{"formula": "beta-germanium nitride", "sg": "P63/m", "measured": "Ge3N4 (phase not stated): formation enthalpy -63 kJ/mol", "xc": "DFT (PBE)", "ΔE_f [eV per atom]": 0.0}
{"formula": "TiMg", "sg": "Pm-3m", "case": "(110) surface, 14.1 Å film", "xc": "DFT (r2SCAN)", "γ_surf [J/m^2]": 1.4}